DFT results

HSE06 hybrid DFT predicts that orthorhombic Mg2AsN3 (Cmc21) (+2.25% shear strain between [100] and [001]) has a calculated smallest direct gap of 4.267 eV, a median of the optical transition energies of 9.709 eV, an E(ε) − E(0) of 1.668 meV atom⁻¹ and a σ_shear of 1.991 GPa. optB88-vdW gives Sr2IrPt3In4 (P-4m2) (at 1.5 GPa) an electronic DOS in a window of about ±0.2 eV centered on the Fermi energy of 0.485 states/eV per atom. HSE06 hybrid DFT gives tetragonal Nb2TaBa4LiO12 (I4/mmm) a volumetric mass density of 6.714 g/cm3, an average distance from each atom to its closest neighbor of 2.157 Å, a unit-cell parameter a of 8.195 Å, a c-axis lattice parameter of 8.213 Å and an average distance from the Ba site to its 12 nearest neighbors of 2.901 Å. r2SCAN meta-GGA predicts that tetragonal ordered Cd0.4Mg0.6Te (I-4m2) has an enthalpy of formation of -0.9 eV per atom. r2SCAN meta-GGA predicts that Rb2SnPbAsBi (P3m1) (P3m1 order with 50% unlike pairs) has an enthalpy of formation of -0.4 eV per atom. MS-PBEl gives tetragonal Sn2CuBeAs4 (I-4) (remark: doubtful: it includes the strain energy of another functional's geometry) an enthalpy of formation of -0.1 eV per atom. r2SCAN meta-GGA predicts that MgHg4Zn3Se8 (P3m1) has an enthalpy of formation of -0.6 eV per atom. MACE-MPA-0 (machine-learned potential) gives tetragonal In3Ni4Ti (I4/mmm) an enthalpy of formation of -0.2 eV per atom.